Computed values

r²SCAN+rVV10 gives a CoSi(110) (P2_13)/AgInS2(101) (I-42d) junction a shortest nearest-neighbour distance across the interface of 2.11 angstrom and an interfacial dipole of 0.134 eV.

r²SCAN+rVV10 gives an Ag(110) (Fm-3m)/CaCl2(110) (Pnnm) junction, fit 4 a shortest nearest-neighbour distance across the interface of 2.84 angstrom and an interfacial dipole of -0.0800 eV.

r²SCAN+rVV10 predicts that P63/mmc NbSe2(0001) on P42/mnm GeO2(100) has a shortest nearest-neighbour distance across the interface of 3.16 angstrom and an interfacial dipole of -0.219 eV.

r²SCAN+rVV10 predicts that a LaCu2(10-11) (P6/mmm)/AlInN2(010) (Pmc2_1) [wurtzite (10-10)] junction, fit 3 has a shortest nearest-neighbour distance across the interface of 2.24 angstrom and an interfacial dipole of -0.964 eV.

r²SCAN+rVV10 predicts that a Ti3O(10-11) (P-31c)/CsBr(110) (Pm-3m) junction, fit 2 has a shortest nearest-neighbour distance across the interface of 2.76 angstrom and an interfacial dipole of 2.02 eV.

r²SCAN+rVV10 predicts that a HoTl(110) (Pm-3m)/HfZrO4(001) (P2_1) [ferroelectric hafnia (100)] junction, fit 4 has a shortest nearest-neighbour distance across the interface of 2.10 angstrom and an interfacial dipole of -0.326 eV.

r²SCAN+rVV10 gives a TmAu(110) (Pm-3m)/BaTiO3(11-20) (R3m) junction a shortest nearest-neighbour distance across the interface of 2.06 angstrom and an interfacial dipole of 0.112 eV.

r²SCAN+rVV10 predicts that a V(100) (Im-3m)/NdRhO3(001) (Pnma) junction has a shortest nearest-neighbour distance across the interface of 2.05 angstrom and an interfacial dipole of -0.647 eV.

r²SCAN+rVV10 predicts that a PtGe2(110) (Pnnm)/LaP(100) (Fm-3m) junction has a shortest nearest-neighbour distance across the interface of 2.37 angstrom and an interfacial dipole of 0.879 eV.

r²SCAN+rVV10 gives I4/mmm Bi2O2Se(112) on Fd-3m Si(111), fit 3 a shortest nearest-neighbour distance across the interface of 1.64 angstrom.

r²SCAN+rVV10 gives a Pd20Te7(10-11) (R-3)/TlBiTe2(11-20) (R-3m) junction a shortest nearest-neighbour distance across the interface of 2.64 angstrom and an interfacial dipole of 0.330 eV.

r²SCAN+rVV10 gives a Tl(10-10) (P6_3/mmc)/Pb2ZrTiO6(110) (I4mm) [perovskite (100)] junction a shortest nearest-neighbour distance across the interface of 2.83 angstrom and an interfacial dipole of 0.304 eV.

r²SCAN+rVV10 gives a Co2Si(100) (Pnma)/In2O3(100) (Ia-3) junction a shortest nearest-neighbour distance across the interface of 1.77 angstrom.

r²SCAN+rVV10 gives a PtIn2(110) (Fm-3m)/Ni3S2(01-12) (R32) junction, fit 4 a shortest nearest-neighbour distance across the interface of 2.37 angstrom and a work function difference (film minus the substrate) of -0.189 eV.

r²SCAN+rVV10 predicts that Im-3m K(110) on I-42m NiSi3P4(102) has a shortest nearest-neighbour distance across the interface of 2.97 angstrom and an interfacial dipole of -2.75 eV.

r²SCAN+rVV10 gives an Al(100) (Fm-3m)/CuAlTe2(001) (I-42d) junction, fit 3 a shortest nearest-neighbour distance across the interface of 2.39 angstrom and an interfacial dipole of -0.932 eV.